{"compound": "K3Pr2YS6", "space_group": "C2/m", "method": "r²SCAN+rVV10", "mean Bader basin volume (K) [Å³]": 21.0, "mean Bader basin volume (Pr) [Å³]": 19.9, "mean Bader basin volume (Y) [Å³]": 14.8, "mean Bader basin volume (S) [Å³]": 34.7}
{"compound": "LaNi2Ir", "space_group": "#166", "method": "DFT-r2SCAN", "mean Bader basin volume (La) [Å³]": 21.8, "mean Bader basin volume (Ni) [Å³]": 13.9, "mean Bader basin volume (Ir) [Å³]": 23.7}
{"compound": "K2PaTe3O12", "space_group": "#166", "method": "DFT-r2SCAN", "mean Bader basin volume (K) [Å³]": 24.3, "mean Bader basin volume (Pa) [Å³]": 15.9, "mean Bader basin volume (Te) [Å³]": 9.1, "mean Bader basin volume (O) [Å³]": 16.4}
{"compound": "YbCu4In", "space_group": "F-43m", "method": "DFT-r2SCAN", "mean Bader basin volume (Yb) [Å³]": 14.7, "mean Bader basin volume (Cu) [Å³]": 14.2, "mean Bader basin volume (In) [Å³]": 20.1}
{"compound": "RaHI", "space_group": "#129", "method": "r²SCAN+rVV10", "mean Bader basin volume (Ra) [Å³]": 31.3, "mean Bader basin volume (H) [Å³]": 13.1, "mean Bader basin volume (I) [Å³]": 48.0}
{"compound": "Mg5Zn3In3", "space_group": "P1", "method": "DFT-r2SCAN", "mean Bader basin volume (Mg) [Å³]": 7.5, "mean Bader basin volume (Zn) [Å³]": 30.5, "mean Bader basin volume (In) [Å³]": 32.7}
{"compound": "La2Pt3SnGe4", "space_group": "P-4m2", "method": "DFT-r2SCAN", "mean Bader basin volume (La) [Å³]": 21.8, "mean Bader basin volume (Pt) [Å³]": 23.9, "mean Bader basin volume (Sn) [Å³]": 21.5, "mean Bader basin volume (Ge) [Å³]": 16.9}
{"compound": "Th2CoAu", "space_group": "#11", "method": "DFT-r2SCAN", "mean Bader basin volume (Th) [Å³]": 23.8, "mean Bader basin volume (Co) [Å³]": 19.9, "mean Bader basin volume (Au) [Å³]": 27.6}
{"compound": "MgNiCo5O12", "space_group": "#1", "method": "r²SCAN+U+rVV10", "mean Bader basin volume (Mg) [Å³]": 4.8, "mean Bader basin volume (Ni) [Å³]": 6.6, "mean Bader basin volume (Co) [Å³]": 6.8, "mean Bader basin volume (O) [Å³]": 11.6}
{"compound": "Ba6AsN2Br3", "space_group": "#12", "method": "r²SCAN+rVV10", "mean Bader basin volume (Ba) [Å³]": 28.4, "mean Bader basin volume (As) [Å³]": 42.9, "mean Bader basin volume (N) [Å³]": 22.2, "mean Bader basin volume (Br) [Å³]": 40.7}
{"compound": "Mg3ZnGa3", "space_group": "#12", "method": "DFT-r2SCAN", "mean Bader basin volume (Mg) [Å³]": 7.3, "mean Bader basin volume (Zn) [Å³]": 21.9, "mean Bader basin volume (Ga) [Å³]": 29.6}
{"compound": "HfFe4Sn", "space_group": "#216", "method": "DFT-r2SCAN", "mean Bader basin volume (Hf) [Å³]": 14.2, "mean Bader basin volume (Fe) [Å³]": 13.4, "mean Bader basin volume (Sn) [Å³]": 20.2}
{"compound": "ZrFeRh4Zn2", "space_group": "#123", "method": "DFT-r2SCAN", "mean Bader basin volume (Zr) [Å³]": 11.9, "mean Bader basin volume (Fe) [Å³]": 10.5, "mean Bader basin volume (Rh) [Å³]": 17.3, "mean Bader basin volume (Zn) [Å³]": 11.3}
{"compound": "Sr8Bi5S", "space_group": "#82", "method": "r²SCAN+rVV10", "mean Bader basin volume (Sr) [Å³]": 21.9, "mean Bader basin volume (Bi) [Å³]": 55.9, "mean Bader basin volume (S) [Å³]": 41.1}
{"compound": "Mg6AgSn", "space_group": "#123", "method": "DFT-r2SCAN", "mean Bader basin volume (Mg) [Å³]": 10.1, "mean Bader basin volume (Ag) [Å³]": 53.9, "mean Bader basin volume (Sn) [Å³]": 54.2}
{"compound": "MgPd3In2", "space_group": "#164", "method": "DFT-r2SCAN", "mean Bader basin volume (Mg) [Å³]": 5.7, "mean Bader basin volume (Pd) [Å³]": 20.7, "mean Bader basin volume (In) [Å³]": 16.9}
{"compound": "BaCaGa", "space_group": "#12", "method": "DFT-r2SCAN", "mean Bader basin volume (Ba) [Å³]": 36.6, "mean Bader basin volume (Ca) [Å³]": 23.4, "mean Bader basin volume (Ga) [Å³]": 48.2}
{"compound": "Cs3CmF6", "space_group": "#14", "method": "DFT-r2SCAN", "mean Bader basin volume (Cs) [Å³]": 37.3, "mean Bader basin volume (Cm) [Å³]": 18.0, "mean Bader basin volume (F) [Å³]": 19.0}
{"compound": "La6ZnGa3", "space_group": "#11", "method": "DFT-r2SCAN", "mean Bader basin volume (La) [Å³]": 26.9, "mean Bader basin volume (Zn) [Å³]": 30.2, "mean Bader basin volume (Ga) [Å³]": 30.7}
{"compound": "Cu2PdGa", "space_group": "#123", "method": "DFT-r2SCAN", "mean Bader basin volume (Cu) [Å³]": 11.8, "mean Bader basin volume (Pd) [Å³]": 16.2, "mean Bader basin volume (Ga) [Å³]": 12.3}
{"compound": "SrZnP2", "space_group": "#62", "method": "DFT-r2SCAN", "mean Bader basin volume (Sr) [Å³]": 18.7, "mean Bader basin volume (Zn) [Å³]": 13.0, "mean Bader basin volume (P) [Å³]": 26.3}
{"compound": "Ba3Pd7Cu2", "space_group": "R-3m", "method": "DFT-r2SCAN", "mean Bader basin volume (Ba) [Å³]": 23.3, "mean Bader basin volume (Pd) [Å³]": 20.1, "mean Bader basin volume (Cu) [Å³]": 13.7}
{"compound": "BaBi2F8", "space_group": "C2/m", "method": "DFT-r2SCAN", "mean Bader basin volume (Ba) [Å³]": 23.4, "mean Bader basin volume (Bi) [Å³]": 15.9, "mean Bader basin volume (F) [Å³]": 14.0}
{"compound": "CaY2Pd9", "space_group": "#123", "method": "DFT-r2SCAN", "mean Bader basin volume (Ca) [Å³]": 11.5, "mean Bader basin volume (Y) [Å³]": 13.1, "mean Bader basin volume (Pd) [Å³]": 18.7}
{"compound": "BaLaAu10", "space_group": "#47", "method": "DFT-r2SCAN", "mean Bader basin volume (Ba) [Å³]": 25.2, "mean Bader basin volume (La) [Å³]": 22.5, "mean Bader basin volume (Au) [Å³]": 21.2}
{"compound": "Pd8Cu2Sn", "space_group": "#12", "method": "DFT-r2SCAN", "mean Bader basin volume (Pd) [Å³]": 15.6, "mean Bader basin volume (Cu) [Å³]": 11.4, "mean Bader basin volume (Sn) [Å³]": 14.8}
{"compound": "Ca2IrAuN", "space_group": "#123", "method": "DFT-r2SCAN", "mean Bader basin volume (Ca) [Å³]": 13.0, "mean Bader basin volume (Ir) [Å³]": 25.1, "mean Bader basin volume (Au) [Å³]": 32.4, "mean Bader basin volume (N) [Å³]": 12.0}
{"compound": "SrAg2ZnF8", "space_group": "#2", "method": "DFT-r2SCAN", "mean Bader basin volume (Ag) [Å³]": 16.0, "mean Bader basin volume (Sr) [Å³]": 16.8, "mean Bader basin volume (Zn) [Å³]": 8.9, "mean Bader basin volume (F) [Å³]": 13.9}
{"compound": "RbTl2GeS3", "space_group": "#12", "method": "r²SCAN+rVV10", "mean Bader basin volume (Rb) [Å³]": 26.8, "mean Bader basin volume (Tl) [Å³]": 32.6, "mean Bader basin volume (Ge) [Å³]": 14.1, "mean Bader basin volume (S) [Å³]": 31.6}
{"compound": "Pd4Pt7In", "space_group": "#2", "method": "DFT-r2SCAN", "mean Bader basin volume (Pd) [Å³]": 14.4, "mean Bader basin volume (Pt) [Å³]": 16.6, "mean Bader basin volume (In) [Å³]": 12.6}
{"compound": "Pt2AgIn4", "space_group": "R-3m", "method": "DFT-r2SCAN", "mean Bader basin volume (Pt) [Å³]": 24.9, "mean Bader basin volume (Ag) [Å³]": 22.6, "mean Bader basin volume (In) [Å³]": 20.5}
{"compound": "MgRuIn2", "space_group": "#63", "method": "DFT-r2SCAN", "mean Bader basin volume (Mg) [Å³]": 6.8, "mean Bader basin volume (Ru) [Å³]": 25.5, "mean Bader basin volume (In) [Å³]": 23.0}